{"formula": "Ge8S3Se4Te", "sg": "Pm", "xc": "rev-vdW-DF2", "CBM effective mass [m_e]": 0.24}